Calculated properties

HSEsol predicts that the (110) face of MgSc2Fe (space group P4/mmm) (t_film = 8.8 Å) (remark: doubtful: it includes the strain energy of another functional's geometry) has a surface energy of 1.81 J/m2.

SevenNet-0+D3(BJ) (machine-learned potential) predicts that the (100) face of Rb2TiCl4Br2 (space group I4/mmm) (t_film = 10.7 Å) has a surface energy of 0.18 J/m2.

LDA predicts that the (101) face of V2Sn (space group I4/mmm) (t_film = 9.1 Å) (remark: doubtful: it includes the strain energy of another functional's geometry) has a surface energy of 2.55 J/m2.

HSE06 gives the (10-10) surface of V2W (space group P-3m1) (14.7 Å film) (remark: doubtful: it includes the strain energy of another functional's geometry) a surface energy of 3.15 J/m2.

HSE06 predicts that the (100) face of MgAg2SiTe4 (space group I-42m) (t_film = 12.6 Å) has a surface energy of 0.39 J/m2.

PBEsol gives the (100) face of Cu2SnS3 (space group Cmc21) (t_film = 11.4 Å) a surface energy of 0.30 J/m2.

PBEsol+D3(BJ) predicts that the (100) face of AuSnBi2 (space group Pmmn) (t_film = 7.8 Å) (remark: doubtful: it includes the strain energy of another functional's geometry) has a surface energy of 0.87 J/m2.

PET-OMAD-S (machine-learned potential) gives the (11-20) surface of Sc2GeTe (space group R3m) (7.9 Å film) a surface energy of 1.16 J/m2.

HSE06 predicts that the (001) face of V2MoO6 (space group P42/mnm) (t_film = 12.3 Å) (remark: doubtful: it includes the strain energy of another functional's geometry) has a surface energy of -0.53 J/m2.

r²SCAN predicts that the (110) face of TaCo2Ga (space group Fm-3m) (t_film = 6.2 Å) (remark: doubtful: it includes the strain energy of another functional's geometry) has a surface energy of 2.57 J/m2.

EAM (force field) predicts that the (10-10) surface of Ta5Mo (space group P-3m1) (4.0 Å film) has a surface energy of 2.50 J/m2.

PBEsol gives the (110) face of Heusler TiFe2Ga (t_film = 8.1 Å) (remark: doubtful) a surface energy of 2.46 J/m2.

r²SCAN predicts that the (100) face of ScNi2B2C (space group I4/mmm) (t_film = 10.0 Å) has a surface energy of 2.54 J/m2.

PET-OMAD-S (machine-learned potential) gives the (010) face of Zr5C4N (space group Immm) (t_film = 7.0 Å) a surface energy of 1.77 J/m2.

r²SCAN+D3(BJ)-ATM predicts that the (100) face of Ti2VGe2 (space group P4/mbm) (t_film = 6.5 Å) (remark: doubtful: it includes the strain energy of another functional's geometry) has a surface energy of 2.44 J/m2.

MACE-MPA-0 (machine-learned potential) gives the (100) face of PtZn3 (space group I4/mmm) (t_film = 7.5 Å) a surface energy of 1.18 J/m2.

PET-MAD-S 1.6 (machine-learned potential) predicts that the (11-20) face of La6Ag2Zn (space group P-3m1) (t_film = 10.9 Å) has a surface energy of 0.70 J/m2.

r²SCAN gives the (001) face of BaAu2VSe4 (space group I222) (t_film = 8.3 Å) a surface energy of 0.26 J/m2.

HISS predicts that the (010) face of Pb4SnSSe4 (space group C2/m) (t_film = 4.3 Å) (remark: doubtful: it includes the strain energy of another functional's geometry) has a surface energy of 0.17 J/m2.

PBEsol predicts that the (100) surface of Mg5La6Ag (space group Cmmm) (8.2 Å film) has a surface energy of 0.86 J/m2.

r²SCAN predicts that the (10-10) face of CoPd (space group P-3m1) (t_film = 6.8 Å) has a surface energy of 1.81 J/m2.

PBEsol predicts that the (001) face of AuAg (space group Pmma) (t_film = 10.0 Å) has a surface energy of 1.01 J/m2.

r²SCAN gives the (100) face of Y2Cu2O5 (space group C2/m) (t_film = 22.9 Å) a surface energy of 0.79 J/m2.

optPBE-vdW gives the (010) face of GeSi3C3Sn (space group Amm2) (t_film = 17.2 Å) (remark: doubtful: it includes the strain energy of another functional's geometry) a surface energy of 1.37 J/m2.